First-principles data

Crystal  System  Method  Remark  Isotropic HFCC of ⁶⁷Zn [MHz]  ⁶⁷Zn hyperfine principal value (smallest in magnitude) [MHz]  ⁶⁷Zn hyperfine tensor eigenvalue of second-largest magnitude [MHz]  Largest-magnitude principal component of the zinc-67 hyperfine interaction [MHz]
indium zinc oxide (amorphous, 1 In per 2 Zn)  Zn atom (neighbours O at 1.92, 1.93 and 1.95 Å; nearest metal In at 2.86 Å; 1.81 Å from the defect) at an O vacancy with one H 2.4 Å away (charge 0; as H on metal; the missing O was bonded to 2 In and 1 Zn; the metals nearest to the vacant site are In at 1.8 Å, Zn at 1.8 Å, In at 2.4 Å, In at 3.1 Å and Zn at 3.7 Å)  DFT (r2SCAN)  not checked against measurements; a learned potential made the glass; the isotropic part lacks core polarization; this form is never the stable one in HSE06  95.0  83.0  88.0  113
amorphous indium gallium zinc oxide with an atomic ratio of In:Ga:Zn = 1:1:4  Zn atom (neighbours O at 1.94, 1.95 and 2.04 Å; H at 1.71 Å; nearest metal Ga at 2.76 Å; 1.71 Å from the defect) at an O vacancy holding one H (charge 0; as H on metal; the missing O was bonded to 1 In and 2 Zn; nearest metals Zn at 1.8 Å, Zn at 1.9 Å, In at 2.5 Å, Zn at 2.8 Å and In at 3.0 Å)  HSE06 on r²SCAN geometries  not checked against measurements; a learned potential made the glass; the isotropic part lacks core polarization; this form is never the stable one in HSE06  15.7  13.4  15.0  18.6
gallium zinc oxide (amorphous, 1 Ga per 5 Zn)  Zn atom (neighbours O at 1.92, 1.98, 2.02 and 2.06 Å; nearest metal Zn at 2.70 Å; 7.05 Å from the defect) at an O vacancy holding one H (charge 0; as H on metal; the missing O was bonded to 2 Ga and 1 Zn; nearest metals Ga at 1.9 Å, Ga at 2.1 Å, Zn at 2.5 Å, Zn at 2.8 Å and Zn at 2.8 Å)  LAK on r²SCAN geometries  not checked against measurements; a learned potential made the glass; it may ionize in a larger cell; the isotropic part lacks core polarization; this form is never the stable one in HSE06  8.6  8.4  8.6  8.9
gallium zinc oxide (amorphous, 1 Ga per 2 Zn)  Zn atom (neighbours O at 1.90, 2.00, 2.05 and 2.16 Å; nearest metal Zn at 2.78 Å; 5.09 Å from the defect) at an O vacancy holding one H (charge 0; as H on metal; the missing O was bonded to 1 Ga and 3 Zn; nearest metals Ga at 2.0 Å, Zn at 2.0 Å, Zn at 2.3 Å, Zn at 2.4 Å and Ga at 3.6 Å)  LAK on r²SCAN geometries  not checked against measurements; a learned potential made the glass; the isotropic part lacks core polarization; this form is never the stable one in HSE06  7.4  7.1  7.2  7.9
amorphous indium gallium zinc oxide with an atomic ratio of In:Ga:Zn = 1:1:2  Zn atom (neighbours O at 1.91, 1.98 and 2.05 Å; nearest metal In at 3.00 Å; 2.16 Å from the defect) at an O vacancy with one H 4.7 Å away (charge 0; as H on metal; the missing O was bonded to 1 In and 2 Zn; the metals nearest to the vacant site are In at 1.6 Å, Zn at 2.2 Å, Zn at 2.4 Å, Zn at 3.1 Å and Ga at 3.4 Å)  HSE06 on r²SCAN geometries  not checked against measurements; a learned potential made the glass; it may ionize in a larger cell; the isotropic part lacks core polarization; this form is never the stable one in HSE06  93.0  87.0  90.0  103
amorphous indium gallium zinc oxide with an atomic ratio of In:Ga:Zn = 1:2:1  Zn atom (neighbours O at 1.90, 1.93 and 2.01 Å; nearest metal Ga at 3.18 Å; 2.15 Å from the defect) at an O vacancy holding one H (charge 0; as H on metal; the missing O was bonded to 1 In, 1 Ga and 1 Zn; nearest metals Ga at 1.8 Å, Zn at 2.2 Å, In at 2.5 Å, Zn at 3.2 Å and Ga at 3.2 Å)  DFT (r2SCAN)  not checked against measurements; a learned potential made the glass; the isotropic part lacks core polarization; this form is never the stable one in HSE06  40.1  35.7  38.2  46.6
amorphous indium gallium zinc oxide with an atomic ratio of In:Ga:Zn = 1:3:2  Zn atom (neighbours O at 1.97, 2.00 and 2.01 Å; nearest metal Ga at 2.65 Å; 1.93 Å from the defect) at an O vacancy with one H 4.2 Å away (charge 0; as H on metal; the missing O was bonded to 2 In and 1 Ga; the metals nearest to the vacant site are Ga at 1.9 Å, Zn at 1.9 Å, Zn at 2.3 Å, In at 3.1 Å and Ga at 3.8 Å)  HSE06 on r²SCAN geometries  not checked against measurements; a learned potential made the glass; the isotropic part lacks core polarization; this form is never the stable one in HSE06  226  217  219  242
amorphous InGaZnO4 of low density (4.75 g/cm³)  Zn atom (neighbours O at 1.90, 2.03 and 2.20 Å; H at 1.68 Å; nearest metal Zn at 2.68 Å; 1.68 Å from the defect) at an O vacancy holding one H (charge 0; as H on metal; the missing O was bonded to 2 In and 1 Zn; nearest metals In at 2.1 Å, Zn at 2.2 Å, In at 2.4 Å, Ga at 3.1 Å and Ga at 3.8 Å)  HSE06 on r²SCAN geometries  not checked against measurements; a learned potential made the glass; it may ionize in a larger cell; the isotropic part lacks core polarization; this form is never the stable one in HSE06  25.6  24.0  24.9  28.0